Calculated properties

r2SCAN meta-GGA gives RhAg2Zn3 (space group Cmmm) a mean Bader charge (Rh) of -0.59 e, a mean Bader charge (Ag) of -0.23 e and a mean Bader charge (Zn) of 0.35 e.
HSE06 hybrid DFT gives monoclinic Au2BaAs2 (space group C2/m) a calculated band gap with spin-orbit coupling of 0.00 eV.
r2SCAN meta-GGA gives monoclinic CuTiP2O8 (space group P21/m) a calculated band gap of 1.63 eV.
r2SCAN meta-GGA predicts that rhombohedral AlGaPdSr (space group R3m) has an interband ε2 (3 eV) of 5.1 and an interband ε2 (5 eV) of 5.4.
r2SCAN+rVV10 predicts that buckhornite (AuBiPb2Te2S3) has an elastic constant (C44) of 7.6 GPa, an elastic constant (C55) of 8.7 GPa and an elastic constant (C66) of 56.0 GPa.
r2SCAN meta-GGA predicts that AgPd2Se4 (space group Fd-3m) has a field gradient Vzz (Ag) of 0.00 ×10²¹ V/m², a field gradient Vzz (Se) of -2.20 ×10²¹ V/m² and a field gradient's asymmetry (Se) of 0.00.
r2SCAN+rVV10 predicts that tetragonal AlPSe4 (space group P-42c) has a mean electron effective mass of 0.87 m_e.
r2SCAN+U gives monoclinic PuInRb2Cl6 (space group P21/c) an energy above hull of 38 meV/atom and a density of 3.59 g/cm³.
r2SCAN meta-GGA gives W2AlGe3 (space group P4mm) a bulk modulus of 190 GPa.
r2SCAN meta-GGA predicts that tetragonal CuNiBaP2 (space group I-4m2) (remark: metallic, and in good metals electrons carry most of the heat) has a bulk over shear modulus of 1.88, a longitudinal sound speed of 4.73 km/s, a transverse sound speed of 2.64 km/s, a mean sound speed of 2.94 km/s, a Debye temperature of 329 K and a minimum lattice thermal conductivity of 0.79 W/(m K).
r2SCAN+rVV10 gives monoclinic IrAg3I2Cl6 (space group C2/m) a colour CIELAB (L*) of 42, a colour CIELAB (a*) of -7, a colour CIELAB (b*) of -10 and a colour CIELAB (C*) of 12.
r2SCAN shifted to the HSE06 gap predicts that triclinic Eu2(C2O4)(HPO3)2·4H2O (space group P-1) has an onset of direct absorption at 1 per μm of 3.30 eV, a calculated onset above band gap of 0.03 eV, an onset of direct absorption at 10 per μm of 3.45 eV, a direct absorption at 589 nm of 0.00 per μm and an efficiency of an ideal solar cell 0.5 μm thick by direct absorption of 2.2 %.
r2SCAN+rVV10 gives orthorhombic PuHgCsS3 (space group Cmcm) a mean Bader basin volume (Cs) of 37.1 Å³, a mean Bader basin volume (Hg) of 22.7 Å³, a mean Bader basin volume (Pu) of 20.4 Å³ and a mean Bader basin volume (S) of 31.1 Å³.
r2SCAN meta-GGA gives tetragonal AuNbTi (space group P4/nmm) a bulk modulus of 160 GPa.
r2SCAN meta-GGA predicts that hexagonal ZnAuBa2Ge2 (space group P-6m2) has a bulk modulus of 49 GPa.
r2SCAN+SOC gives trigonal Ag2RbSbS4 (space group P3221) a r2SCAN gap with the coupling of 1.05 eV.
r2SCAN+rVV10 predicts that triclinic C13H13BrO3S (space group P-1) has a volume of 10.3 Å³/atom.
r2SCAN meta-GGA gives tetragonal GaAuLa6 (space group I4/mmm) a resistivity times mean free path along worst axis of 25.3 ×10⁻¹⁶ Ω m².
r2SCAN meta-GGA gives tetragonal AlW4V5 (space group P4/mmm) a permittivity at 633 nm (ε1) of -2.5 and a permittivity at 633 nm (ε2) of 24.
r2SCAN meta-GGA gives rhombohedral PaCd3Na4O8 (space group R-3m) a field gradient Vzz (Cd) of -6.01 ×10²¹ V/m² and a field gradient's asymmetry (Cd) of 0.63.
r2SCAN+U gives triclinic NiFe3V2P6O24 (space group P1) an effective density of valence states at 300 K of 7.3e+20 per cm³, a distance to the next valence band of its spin of 0.12 eV and a distance to the valence top of the other spin of 0.22 eV.
r2SCAN meta-GGA predicts that tetragonal Al6GaCu (space group P4/mmm) has an interband ε2 (0.5 eV) of 180, an interband ε2 (0.75 eV) of 97, an interband ε2 (1 eV) of 53, an interband ε2 (1.25 eV) of 28, an interband ε2 (1.5 eV) of 20 and an interband ε2 (2 eV) of 32.
r2SCAN+U predicts that LiV2O5 (space group Pmn21) has a shear modulus of 30.5 GPa, a Young's modulus of 78.6 GPa, a Poisson ratio of 0.29, a density of 3.32 g/cm³, a hydrostatic bulk modulus of 45.7 GPa and a universal anisotropy index of 2.0.
r2SCAN+rVV10 predicts that monoclinic Tl2OHCl (space group P21/m) has a calculated least direct gap with spin-orbit coupling of 2.32 eV.